formula  symmetry  functional  result  lab value
Ca2Rh2PdSi  C2/m  r2SCAN  density 6.68 g/cm³; energy above competing phases 30 meV/atom; cohesive energy 4.74 eV/atom; states at Fermi level 0.48 per eV per atom  -
PBr2Cl11  C2, no. 5  r2SCAN+D4  density 2.20 g/cm³; energy above competing phases 5 meV/atom  -
Ac2TeI2  R-3m, no. 166  r2SCAN+rVV10  density 6.64 g/cm³; cohesive energy 4.29 eV/atom; states at Fermi level 0.411 per eV per atom  -
NiVO3  C2/m, no. 12  r2SCAN  density 5.29 g/cm³; cohesive energy 5.58 eV/atom  -
CuCrF6  P21/c  r2SCAN+U  density 4.24 g/cm³; energy above competing phases 11 meV/atom  -
K2NiHgH6  Fm-3m, no. 225  r2SCAN+rVV10  density 4.34 g/cm³; energy above competing phases 34 meV/atom; cohesive energy 2.37 eV/atom  -
YScS3  Pnma, no. 62  r2SCAN  density 3.59 g/cm³; energy above competing phases 5 meV/atom; cohesive energy 5.70 eV/atom  YScS3 (orthorhombic, Pna21): density = 3.63 g/cm³ (single crystal, X-ray density)
cesium aluminum chloride  I4/mcm, no. 140  r2SCAN+rVV10  density 2.49 g/cm³; energy above competing phases 55 meV/atom; cohesive energy 3.72 eV/atom  -
Li2NbCoAs2  P-4m2  r2SCAN  density 5.32 g/cm³; energy above competing phases 75 meV/atom; cohesive energy 3.93 eV/atom; states at Fermi level 0.20 per eV per atom  -
cesium iodide  Imma, no. 74  PBE  density 1.12 g/cm³; energy above competing phases 117 meV/atom; cohesive energy 2.47 eV/atom  CsI (Pm-3m): density = 4.5 g/cm³ (undoped); CsI (bcc, Pm-3m): cohesive energy = 2.67 eV per atom
MnRuBr6  P312, no. 149  r2SCAN+U+rVV10  density 4.81 g/cm³; energy above competing phases 6 meV/atom; states at Fermi level 0.43 per eV per atom  -
LaMgAl  P-62m  r2SCAN  density 3.92 g/cm³; energy above competing phases 9 meV/atom; cohesive energy 3.42 eV/atom; states at Fermi level 0.25 per eV per atom  -
Zr3Ru4Si4  Immm, no. 71  PBE  density 7.53 g/cm³; energy above competing phases 64 meV/atom; cohesive energy 6.62 eV/atom; states at Fermi level 0.54 per eV per atom  -
Na2Fe5O8  P2/m, no. 10  r2SCAN  density 4.77 g/cm³; cohesive energy 4.84 eV/atom; states at Fermi level 0.142 per eV per atom  -
MnNiPbBi  P3m1  r2SCAN+rVV10  density 10.52 g/cm³; energy above competing phases 164 meV/atom; cohesive energy 3.49 eV/atom; states at Fermi level 0.41 per eV per atom  -
CmB12  Fm-3m, no. 225  r2SCAN  density 5.90 g/cm³; energy above competing phases 20 meV/atom; cohesive energy 6.24 eV/atom; states at Fermi level 0.08 per eV per atom  -